Simulation summary

CaMg₂(SO₄)₃ (P6₃/m), (112̄0) surface, outermost layer 2 O, subsurface 2 O, S and 2 S, from the bulk band edges by r2SCAN -> ionization potential (IP) 9.55 eV
BaMn3(P2O7)2 (P21/c), (010) surface, ending in O (out of MnO3) over PO, O, MnO2 (out of MnO3) and O, from the bulk band edges by HSE06 -> ionization potential (IP) 8.29 eV
Sr3CaCu4O8 (Pmmm), (001) surface, ending in CuO over SrO, CuO and CaO, from the bulk band edges by HSE06 -> ionization potential (IP) 6.33 eV
Sr₂MgN₂ (Ibam), (101) surface, outermost layer Sr, subsurface N, from the bulk band edges by HSE06 -> ionization potential (IP) 2.62 eV